* BaFeP (P4/nmm), (100) surface, 17.1 Å film: PET-OMat-S (machine-learned potential) surface energy per unit area 0.69 J/m^2
* Al2 As1 Sb1 (P3m1, #156), (11-20) slab, 10.4 Å film: vdW-DF3-opt1 (remark: doubtful: it includes the strain energy of another functional's geometry) surface energy per unit area 0.64 J/m^2
* PdNiAuIn2 (P3m1), (11-20) surface, 4.3 Å film: r2SCAN surface energy per unit area 1.01 J/m^2
* Br1 N1 Zn2 (Pna21, #33), (1 0 0) slab, 15.5 Å film: HSE06 (remark: doubtful: it includes the strain energy of another functional's geometry) surface energy per unit area 0.64 J/m^2
* Ag2 Ba2 Se5 Th1 (C2/m, #12), (0 1 0) slab, 6.5 Å film: MS1 (remark: doubtful: it includes the strain energy of another functional's geometry) surface energy per unit area 0.65 J/m^2
* Nb2 Ru1 Si2 (P4/mbm, #127), (1 0 0) slab, 6.1 Å film: PET-MAD-S 1.6 (machine-learned potential) surface energy per unit area 2.69 J/m^2
* Co1 Ni1 Ta1 (I4mm, #107), (1 0 0) slab, 4.7 Å film: PBEsol+SOC surface energy per unit area 3.11 J/m^2
* Al1 Ba2 Pt2 (R-3m, #166), (10-10) slab, 6.3 Å film: PBEsol surface energy per unit area 0.80 J/m^2
* Cs1 F3 Na2 (Immm, #71), (0 1 0) slab, 11.4 Å film: HSE06 surface energy per unit area 0.28 J/m^2
* Al3 Nb2 Pt1 (P63/mmc, #194), (10-10) slab, 9.0 Å film: PET-MAD-S 1.6 (machine-learned potential) surface energy per unit area 2.11 J/m^2
* Mo1 Rh2 (Pnma, #62), (1 0 0) slab, 4.7 Å film: PBEsol surface energy per unit area 2.85 J/m^2
* Bi1 Br6 Cs1 Li2 (R-3, #148), (11-20) slab, 6.9 Å film: PBEsol surface energy per unit area 0.14 J/m^2
* Ru1 Ta8 (I4/mmm, #139), (1 1 0) slab, 13.8 Å film: HISS (remark: doubtful: it includes the strain energy of another functional's geometry) surface energy per unit area 2.98 J/m^2
* FeCo5 (P-62m), (10-10) surface, 7.4 Å film: r2SCAN (remark: doubtful: it includes the strain energy of another functional's geometry) surface energy per unit area 2.35 J/m^2
* HfTaGe (P4/nmm), (001) surface, 22.2 Å film: HSE06 (remark: doubtful: it includes the strain energy of another functional's geometry) surface energy per unit area 2.32 J/m^2
* RuAl8 (I4/mmm), (001) surface, 7.8 Å film: PET-OMat-S (machine-learned potential) surface energy per unit area 1.06 J/m^2